Simulation summary

## manganese thorium iodide (MnThI6) [R-3]
r²SCAN+U results
ΔE_f: -1.18 eV/atom

## cesium gold sulfide (CsAuS2) [P2/c]
DFT (r2SCAN) results
ΔE_f: -0.67 eV/atom

## Li6OS2 [Fm-3m]
DFT (PBE) results
ΔE_f: -1.33 eV/atom

## sodium copper beryllium phosphide (Na2CuBe3P3) [Cm]
r²SCAN+rVV10 results
ΔE_f: -0.41 eV/atom

## K-Ca-Sn compound K2CaSn [Fm-3m]
r²SCAN+rVV10 results
ΔE_f: -0.03 eV/atom

## ZnSeO3·H2O [Ama2]
r²SCAN+D4 results
ΔE_f: -1.16 eV/atom
observed: ZnSeO3(H2O) (P21/c): formation enthalpy = -1.223 eV/atom (298 K, approximate, derived from dissolution enthalpy, acid solution calorimetry)

## lithium bismuthide [P63/mmc]
DFT (PBE) results
ΔE_f: -0.54 eV/atom
observed: Li3Bi (BiF3 type (D0_3), Fm-3m): formation enthalpy = -224 kJ/mol (298 K)

## Rb2ZrSe3 [Cmcm]
DFT (PBE) results
ΔE_f: -1.37 eV/atom

## SrCaBrClF2 [P4mm]
r²SCAN+rVV10 results
ΔE_f: -3.48 eV/atom

## lithium molybdenum fluoride (Li4Mo5F19) [C2/m]
r²SCAN+U results
ΔE_f: -2.87 eV/atom

## BaThAt6 [R3]
DFT (r2SCAN) results
ΔE_f: -1.36 eV/atom

## KCoIO6 [Imma]
r²SCAN+U results
ΔE_f: -0.82 eV/atom